We ran HSE06 ΔSCF on r2SCAN+rVV10 geometries on a surface Hf atom (bonded to 6 O, and to N of the adsorbate; 0.9 Å below the adsorbate-free surface's top heavy atom; one of 2 alike) beside intact adsorbed Sn(NMe2)4 on bare monoclinic HfO2(-111) (coverage 0.76 per nm²) (remark: its lab check passed, but had no case like this; its calibration, in a metal, may not carry over; less sure for a transition metal in a compound) and found that its Hf 4f7/2 binding energy (referenced to the vacuum level of the adsorbate-free surface, calibrated to one measured line) is 21.34 eV.
We ran rev-vdW-DF2 on SiH$_3$CH$_3$(ads) → SiH$_2$CH$_3$(ads) + H(ads) on TiSi$_2$(111) (C54 phase, Si termination, I precoverage 5.9 nm⁻²) (1.36 nm² of surface per periodic cell) (remark: this method missed its lab check on clean surfaces' barriers; the layer has a lower arrangement that the search missed; the layer rearranges into a higher form than its reference, and a lower one may exist) and found that its activation energy (E$_a$) relative to the adsorbed reactant state is 0.75 eV and its transition-state energy referenced to the vapour-phase reactant is 0.41 eV.
We ran r2SCAN on HSE06 geometries on Hf on Al's site next to interstitial O in α-Al2O3 (space group R-3c) (charge 0, spin 1/2, about C1 symmetry, nucleus: O with 4 Al at 1.86 to 1.98 Å, 2.27 Å from the atom with the most spin) (remark: this charge is never the stable one; in a test radical the isotropic part was over 25% off the all-electron value) and found that its ¹⁷O Fermi contact term is -23.9 MHz and its electron–nuclear dipolar coupling constant T for ¹⁷O (A∥ = A$_{iso}$ + 2T) is -7.37 MHz.
When substitutional W on the Si site at the Si-terminated CoSi$_2$(111)/Ru(0001) coincidence interface (A = 0.86 nm² per solute, coincidence lattice of 7:13 surface meshes, azimuthal rotation 5.2°, Ru strained by 2% and 2%) is calculated with DFT-r2SCAN (remark: not checked against measurements; an idealized interface, with no sites tried inside the Ru; the conductor would break within itself first), the bulk-to-free-surface segregation energy of a substitutional solute, bulk CoSi$_2$ to CoSi$_2$ fracture surface (negative ⇒ segregation favoured) is -0.34 eV.
When RuF5 on the CH3CH(CH2)CH3-modified RuAl(100) slab (aluminum termination, initial CH3CH(CH2)CH3 surface density 2.8 per nm²) (1.07 nm² cell) is calculated with rev-vdW-DF2 (remark: it may split as it lands), the d$_{min}$(Ru–Al), adsorbate Ru to surface Al is 2.72 Å, the shortest Ru-Ru bond length at the adsorbate/surface interface is 3.07 Å, the d$_{min}$(F–Al), adsorbate F to surface Al is 1.78 Å and the longest ruthenium-fluorine bond length in the adsorbate is 2.10 Å.
When Cl migration by the interstitial mechanism in HfB2 (space group P6/mmm) (in the fastest direction, along [001], under 1 bar each of HCl and H2, as if the solution stayed dilute and no compound formed) is calculated with PBEsol + harmonic transition-state theory on rescaled r2SCAN geometries and vibrations (remark: not checked against measurements), the log₁₀[Φ/(atoms m⁻¹ s⁻¹)] at 100 °C is -169.3, the log₁₀[Φ/(atoms m⁻¹ s⁻¹)] at 400 °C is -86.1 and the log₁₀[Φ/(atoms m⁻¹ s⁻¹)] at 800 °C is -47.5.
When Zr-doped GaAs (F-43m, 6.25% of Ga sites substituted, 1.4×10²¹ cm⁻³) (non-SOC calculation, ordered array of neutral impurities, host at its undoped r2SCAN lattice constants) is calculated with DFT-r2SCAN (remark: not checked against measurements), the electron–dopant scattering potential (rms matrix element × cell volume) for states 1.11 Å⁻¹ apart and 0.41 eV from the band edge is 71 eV Å³.
We ran DFT-PBEsol on a single Fe adatom on clean Ge(100)-p(2×2) with buckled dimers (adsorbate–surface reactions permitted) (remark: the same calculation in r2SCAN+rVV10 missed its lab check; may include a change of the surface itself; an atom lies within the surface; it reacts with the surface, and a lower structure may well be missing) and found that its adsorption energy relative to the isolated gas-phase atom (positive = exothermic) is 5.27 eV.
We ran DFT-HSE06 on a substitutional Co impurity at the Al site (CoAl) in ordered Ga$_{0.875}$Al$_{0.125}$As (space group F$\bar{4}$3m) (ordered alloy) (remark: spin-orbit coupling matters here, and is left out; may be too deep; less sure for a partly filled d or f shell; this method missed its lab check) and found that its acceptor level (-1/0) above E$_v$ is 0.18 eV and its acceptor level (-1/0) below E$_c$ is 1.30 eV.
We ran rev-vdW-DF2 on a single Mn adatom on monolayer WSe2 under 1.5% of biaxial tension (remark: the same calculation in r2SCAN+rVV10 missed its lab check on barriers; a closer site of lower spin may have been missed) and found that its adatom migration barrier for hopping in the most favourable direction is 0.105 eV.
We ran ωB97M-V/SMD//B3LYP-D4 on HF-induced Si–C bond scission in Si(CH$_3$)(OH)$_2$–CH$_3$ (low-k OSG cluster model) in water (3 additional explicit water molecules, 1 M etchant, dissociative pathway) (remark: this method missed its lab check) and found that its electronic energy of the pre-reaction complex with respect to the separated reactants is -32.1 kJ mol⁻¹, its electronic energy of the first transition state relative to the separated reactants (Si-C breaks and 3 H transfers) is 113.1 kJ/mol, its electronic energy of the intermediate relative to the separated reactants (with the bond broken and nothing in its place) is 77.6 kJ/mol and its E$_{el}$(product complex) − E$_{el}$(separated reactants) is -148.4 kJ mol⁻¹.
When La diffusing by the vacancy mechanism in NiAl (nickel monoaluminide) (space group Pm$\bar{3}$m) (at a Ni lattice site with a paired Ni vacancy, rich limits bounded by the pure elements or by spontaneously forming vacancies, no competing compounds included) is calculated with DFT-r2SCAN (remark: this method missed its lab check; may not be converged with the cell's size; diffusion in real samples may be far faster), the Q with thermal equilibrium vacancies (Ni-rich limit) is 2.55 eV and the Q with thermal equilibrium vacancies (Al-rich limit) is 1.50 eV.